First-principles data

crystal	space group	case	functional	result
TiCo$_{4}$Ge$_{6}$(100) surface	I-42m	9.1 Å film	r²SCAN	density of states within about 0.2 eV of the Fermi level 0.407 states/eV per atom; spin polarisation near the Fermi level 8.87 %; largest spin moment on one atom 1.682 μB
CoAu$_{5}$Sn$_{2}$	Pm	-	HISS	net moment 0.23 μB/atom
Ti6TaCo5	Immm	(001) surface, 18.9 Å film	GGA-PBEsol	surface energy 2.19 J/m2
Pb4Sn3Se2Te5	Cm	-	GGA-PBEsol	computed gap between filled and empty levels 0.151 eV